Simulation summary

Within r2SCAN, InLaNi₄ (Cmmm) is found to have an absorptive part of the interband relative permittivity at 3 eV of 10 and an absorptive part of the interband relative permittivity at 5 eV of 7.2.

Within r2SCAN, BCFeY (P4/nmm) is found to have an absorptive part of the interband relative permittivity at 3 eV of 11 and an absorptive part of the interband relative permittivity at 5 eV of 5.0.

Ag₄Mg₃Sc₂ (P3̄m1) was studied in r2SCAN, where its absorptive part of the interband relative permittivity at 0.5 eV equals 93, its absorptive part of the interband relative permittivity at 0.75 eV equals 49, its absorptive part of the interband relative permittivity at 1 eV equals 32, its absorptive part of the interband relative permittivity at 1.25 eV equals 19, its absorptive part of the interband relative permittivity at 1.5 eV equals 14 and its absorptive part of the interband relative permittivity at 2 eV equals 9.2.

Within r2SCAN, CoHfZr₂ (Pnma) is found to have an absorptive part of the interband relative permittivity at 3 eV of 16 and an absorptive part of the interband relative permittivity at 5 eV of 7.9.

Al₇Au₂Zr₃ (R3̄m) was studied in r2SCAN, where its absorptive part of the interband relative permittivity at 0.5 eV equals 61, its absorptive part of the interband relative permittivity at 0.75 eV equals 47, its absorptive part of the interband relative permittivity at 1 eV equals 39, its absorptive part of the interband relative permittivity at 1.25 eV equals 37, its absorptive part of the interband relative permittivity at 1.5 eV equals 30 and its absorptive part of the interband relative permittivity at 2 eV equals 27.

La3RhPd2Sn3 (P-62m) was studied in r2SCAN, where its absorptive part of the interband relative permittivity at 3 eV equals 14 and its absorptive part of the interband relative permittivity at 5 eV equals 8.4.

Within r2SCAN, La2Ir3AuSb4 (P-4m2) is found to have an absorptive part of the interband relative permittivity at 3 eV of 12 and an absorptive part of the interband relative permittivity at 5 eV of 8.6.

Within r2SCAN, B₂Ca₃Pd₇ (R3̄m) is found to have an absorptive part of the interband relative permittivity at 0.5 eV of 50, an absorptive part of the interband relative permittivity at 0.75 eV of 48, an absorptive part of the interband relative permittivity at 1 eV of 49, an absorptive part of the interband relative permittivity at 1.25 eV of 34, an absorptive part of the interband relative permittivity at 1.5 eV of 23 and an absorptive part of the interband relative permittivity at 2 eV of 18.

CaGa₈Pd₄ (I4/mmm) was studied in r2SCAN, where its absorptive part of the interband relative permittivity at 3 eV equals 11 and its absorptive part of the interband relative permittivity at 5 eV equals 7.9.

Within r2SCAN, AlPdPt₂Zn₂Zr₃ (Amm2) is found to have an absorptive part of the interband relative permittivity at 0.5 eV of 63, an absorptive part of the interband relative permittivity at 0.75 eV of 39, an absorptive part of the interband relative permittivity at 1 eV of 21, an absorptive part of the interband relative permittivity at 1.25 eV of 21, an absorptive part of the interband relative permittivity at 1.5 eV of 22 and an absorptive part of the interband relative permittivity at 2 eV of 29.

ZrPd4Sb (Cmmm) was studied in r2SCAN, where its absorptive part of the interband relative permittivity at 3 eV equals 16 and its absorptive part of the interband relative permittivity at 5 eV equals 8.7.

Within r2SCAN, Cu2O (P21/m) is found to have an absorptive part of the interband relative permittivity at 0.5 eV of 3.7, an absorptive part of the interband relative permittivity at 0.75 eV of 3.5, an absorptive part of the interband relative permittivity at 1 eV of 4.6, an absorptive part of the interband relative permittivity at 1.25 eV of 5.4, an absorptive part of the interband relative permittivity at 1.5 eV of 6.0 and an absorptive part of the interband relative permittivity at 2 eV of 6.6.

Ca2AgZn7 (P-4m2) was studied in r2SCAN, where its absorptive part of the interband relative permittivity at 3 eV equals 4.2 and its absorptive part of the interband relative permittivity at 5 eV equals 4.6.

Within r2SCAN, Al₄Pd₅Pt₄ (I4/m) is found to have an absorptive part of the interband relative permittivity at 3 eV of 10 and an absorptive part of the interband relative permittivity at 5 eV of 5.4.

Within r2SCAN, Y6Mg5Sn (Cmmm) is found to have an absorptive part of the interband relative permittivity at 3 eV of 12 and an absorptive part of the interband relative permittivity at 5 eV of 5.7.

SrCaZn2 (Pmc21) was studied in r2SCAN, where its absorptive part of the interband relative permittivity at 0.5 eV equals 79, its absorptive part of the interband relative permittivity at 0.75 eV equals 41, its absorptive part of the interband relative permittivity at 1 eV equals 30, its absorptive part of the interband relative permittivity at 1.25 eV equals 19, its absorptive part of the interband relative permittivity at 1.5 eV equals 13 and its absorptive part of the interband relative permittivity at 2 eV equals 7.1.

Within r2SCAN, SSc₂Sn (R3m) is found to have an absorptive part of the interband relative permittivity at 0.5 eV of 33, an absorptive part of the interband relative permittivity at 0.75 eV of 20, an absorptive part of the interband relative permittivity at 1 eV of 23, an absorptive part of the interband relative permittivity at 1.25 eV of 27, an absorptive part of the interband relative permittivity at 1.5 eV of 24 and an absorptive part of the interband relative permittivity at 2 eV of 19.

Within r2SCAN+rVV10, BaCuSe₄Te₂ (I4̄2m) is found to have an absorptive part of the interband relative permittivity at 0.5 eV of 24, an absorptive part of the interband relative permittivity at 0.75 eV of 30, an absorptive part of the interband relative permittivity at 1 eV of 23, an absorptive part of the interband relative permittivity at 1.25 eV of 13, an absorptive part of the interband relative permittivity at 1.5 eV of 7.8 and an absorptive part of the interband relative permittivity at 2 eV of 5.8.

Within r2SCAN, MgPd₂Sb (P6₃/mmc) is found to have an absorptive part of the interband relative permittivity at 3 eV of 11 and an absorptive part of the interband relative permittivity at 5 eV of 8.2.

Sr2Cu4Ge3Si (P-4m2) was studied in r2SCAN, where its absorptive part of the interband relative permittivity at 3 eV equals 8.4 and its absorptive part of the interband relative permittivity at 5 eV equals 7.8.

Within r2SCAN, CrMo₄V₅ (P4/mmm) is found to have an absorptive part of the interband relative permittivity at 0.5 eV of 88, an absorptive part of the interband relative permittivity at 0.75 eV of 42, an absorptive part of the interband relative permittivity at 1 eV of 30, an absorptive part of the interband relative permittivity at 1.25 eV of 34, an absorptive part of the interband relative permittivity at 1.5 eV of 30 and an absorptive part of the interband relative permittivity at 2 eV of 28.

Within r2SCAN, Ta2Nb5 (R-3m) is found to have an absorptive part of the interband relative permittivity at 3 eV of 19 and an absorptive part of the interband relative permittivity at 5 eV of 24.

Within r2SCAN, Al₃Cu₂IrY₃ (P6̄2m) is found to have an absorptive part of the interband relative permittivity at 3 eV of 12 and an absorptive part of the interband relative permittivity at 5 eV of 8.3.

Within r2SCAN, Ga₂Ta (Cmcm) is found to have an absorptive part of the interband relative permittivity at 0.5 eV of 26, an absorptive part of the interband relative permittivity at 0.75 eV of 24, an absorptive part of the interband relative permittivity at 1 eV of 20, an absorptive part of the interband relative permittivity at 1.25 eV of 21, an absorptive part of the interband relative permittivity at 1.5 eV of 18 and an absorptive part of the interband relative permittivity at 2 eV of 20.

Cu₂YZn₂ (P4/nmm) was studied in r2SCAN, where its absorptive part of the interband relative permittivity at 3 eV equals 5.8 and its absorptive part of the interband relative permittivity at 5 eV equals 6.5.

AlSc₂Si (Amm2) was studied in r2SCAN, where its absorptive part of the interband relative permittivity at 3 eV equals 12 and its absorptive part of the interband relative permittivity at 5 eV equals 11.

Within r2SCAN+rVV10, IrSe₄Te (C2/m) is found to have an absorptive part of the interband relative permittivity at 0.5 eV of 6.4, an absorptive part of the interband relative permittivity at 0.75 eV of 12, an absorptive part of the interband relative permittivity at 1 eV of 18, an absorptive part of the interband relative permittivity at 1.25 eV of 20, an absorptive part of the interband relative permittivity at 1.5 eV of 24 and an absorptive part of the interband relative permittivity at 2 eV of 24.

tetragonal germanium monophosphide (I4mm) was studied in r2SCAN, where its absorptive part of the interband relative permittivity at 3 eV equals 21 and its absorptive part of the interband relative permittivity at 5 eV equals 13.

Hf₃Rh₂Zn₃ (P6̄2m) was studied in r2SCAN, where its absorptive part of the interband relative permittivity at 0.5 eV equals 90, its absorptive part of the interband relative permittivity at 0.75 eV equals 77, its absorptive part of the interband relative permittivity at 1 eV equals 49, its absorptive part of the interband relative permittivity at 1.25 eV equals 45, its absorptive part of the interband relative permittivity at 1.5 eV equals 26 and its absorptive part of the interband relative permittivity at 2 eV equals 15.

Within r2SCAN, dicobalt boride (I4/mcm) is found to have an absorptive part of the interband relative permittivity at 0.5 eV of 70, an absorptive part of the interband relative permittivity at 0.75 eV of 53, an absorptive part of the interband relative permittivity at 1 eV of 35, an absorptive part of the interband relative permittivity at 1.25 eV of 31, an absorptive part of the interband relative permittivity at 1.5 eV of 27 and an absorptive part of the interband relative permittivity at 2 eV of 21.

KAg2Sb2 (C2/m) was studied in r2SCAN+rVV10, where its absorptive part of the interband relative permittivity at 0.5 eV equals 5.8, its absorptive part of the interband relative permittivity at 0.75 eV equals 6.6, its absorptive part of the interband relative permittivity at 1 eV equals 7.0, its absorptive part of the interband relative permittivity at 1.25 eV equals 5.3, its absorptive part of the interband relative permittivity at 1.5 eV equals 6.2 and its absorptive part of the interband relative permittivity at 2 eV equals 15.

Ga₂RhZr (Cmcm) was studied in r2SCAN, where its absorptive part of the interband relative permittivity at 0.5 eV equals 30, its absorptive part of the interband relative permittivity at 0.75 eV equals 23, its absorptive part of the interband relative permittivity at 1 eV equals 21, its absorptive part of the interband relative permittivity at 1.25 eV equals 31, its absorptive part of the interband relative permittivity at 1.5 eV equals 30 and its absorptive part of the interband relative permittivity at 2 eV equals 16.